First-principles data

| Crystal | Space group | System | Method | Computed energy band gap [eV] | lab value |
|---|---|---|---|---|---|
| monoclinic NaOH | - | -3% uniaxial strain along [100], other dimensions held | GW (G0W0@PBE) | 5.71 | - |
| Fe2TiO5 | No. 36 | +1.5% uniaxial strain along [100] | PBE | 0.41 | unstrained Fe2TiO5 (Cmcm): band gap = 2.18 eV |
| SnPbO2 | No. 99 | -1.5% biaxial strain in the (001) plane | HSE06 | 0.90 | - |
| YRu2P2 | No. 139 | -2% uniaxial strain along [001] | r2SCAN+SOC | 0.00 | - |
| ordered Sn0.5Si0.25Ge0.25O2 | No. 47 | -0.5% uniaxial strain along [100] | PBEsol | 1.07 | - |
| ordered WSe0.5Te1.5 | No. 156 | -2.4% biaxial strain in the (0001) plane, other dimensions held | LDA (VWN) | 0.60 | - |
| InAlO3 | No. 146 | +2.25% biaxial strain in the (0001) plane | HSE06@PBE | 3.67 | - |
| ordered AlP0.5As0.5 | No. 160 | +3% biaxial strain in the (0001) plane, other dimensions held | HSE06@PBE | 2.12 | - |